First-principles data

BaThTe₃ (Pnma, #62) was studied in r2SCANh, where its magnetization M equals 0.00 μ_B/atom.
Within r2SCAN, bismuth pyrotitanate (P2₁2₁2₁, #19) is found to have a r2SCAN electronic dielectric constant of 6.58.
Sr₂AlSiBO₇ (P2₁, #4) was studied in r2SCAN, where its G-modulus equals 68 GPa and its modulus of elasticity in tension equals 171 GPa.
Within r2SCAN+U, MnGeO₄ (Cmmm, #65) is found to have a magnetization M of 0.00 μ_B/atom.
ordered Hg₀.₅Zn₀.₅Te (R3m, #160) (temperature: 600, bands: hse06, carriers: holes, doping: 19) was studied in r2SCAN's bands fitted to HSE06's (with spin-orbit coupling), where its HSE06 band gap of the underlying bands, including spin–orbit coupling equals 0.47 eV.
Within r2SCAN+rVV10, NaInSe₂ (R-3m, #166) is found to have a crystal density of 5.19 g/cm³, an energy relative to the most stable decomposition products of -63 meV atom⁻¹ and a cohesion energy of 3.31 eV per atom.
a KTeO₃(114) slab (I4, #79) was studied in r2SCAN, where its surface energy per unit area equals 0.36 J m⁻².
Within r2SCAN+U, Cu₃MoO₆ (P1, #1) is found to have a largest local moment of 0.68 μ_B, a Js of 0.00 T and an energy of the lowest non-ferromagnetic order relative to the ferromagnetic state of -14 meV per magnetic atom.
BeB2S4 (I-4) was studied in r2SCAN+rVV10, where its magnetization M equals 0.00 μ_B/atom.
BiAsO₃ (P-1, #2) was studied in r2SCAN, where its high-frequency relative permittivity equals 5.09.
RaPbF6 (R-3) (temperature: 300) was studied in HSE06, where its HSE06 BTE lattice thermal conductivity κL in the best-conducting direction at 300 K equals 1.09 W/m·K, its average isotopically pure lattice thermal conductivity at 300 K (BTE, HSE06) equals 0.98 W/m·K, its four-phonon scattering fraction for heat-carrying phonons at 300 K (BTE, HSE06) equals 23.1 %, its MFP below which phonons contribute 50% of κ_lat at 300 K (HSE06, BTE) equals 2.7 nm, its a-axis lattice thermal conductivity at 300 K (BTE, HSE06) equals 0.93 W/m·K and its HSE06-BTE κl ∥ b at 300 K equals 0.93 W/m·K.
Within r2SCAN+rVV10, Li₂Sc₂O (Fd-3m, #227) is found to have a crystal density of 1.91 g/cm³, an energy relative to the most stable decomposition products of 205 meV atom⁻¹, a cohesion energy of 4.02 eV per atom and a D(EF) of 0.84 per eV per atom.
beta-divanadium hydride (C2/m, #12) was studied in r2SCAN, where its resistivity ρ at 300 K equals 21.9 uOhm cm.
Within r2SCAN, orthorhombic perovskite CaCoO₃ is found to have an atomic volume of 10.6 A^3/atom.
Within HSE06, zinc-blende ZnO (temperature: 300, grain: 1000) is found to have a HSE06 BTE lattice thermal conductivity κL in the best-conducting direction at 300 K of 59.81 W/m·K, an average isotopically pure lattice thermal conductivity at 300 K (BTE, HSE06) of 67.14 W/m·K, a four-phonon scattering fraction for heat-carrying phonons at 300 K (BTE, HSE06) of 11.3 %, a MFP below which phonons contribute 50% of κ_lat at 300 K (HSE06, BTE) of 153.1 nm, an a-axis lattice thermal conductivity at 300 K (BTE, HSE06) of 59.81 W/m·K and a HSE06-BTE κl ∥ b at 300 K of 59.81 W/m·K. In experiments on ZnO (wurtzite, P63mc), the thermal conductivity is 60 W/(m K) (in the basal plane).
Cu3AsS4 (Pmn21) was studied in r2SCAN, where its EPC constant λ at a p-type doping level of 0.1 holes/atom (r2SCAN) equals 0.22, its logarithmic average phonon frequency ω_log at 0.1 holes per atom in r2SCAN equals 17.4 meV, its superconducting Tc from an anisotropic r2SCAN calculation at a hole concentration of 0.1 per atom equals 0.0 K and its r2SCAN Tc for p-type doping of 0.1 holes per atom equals 0.0 K.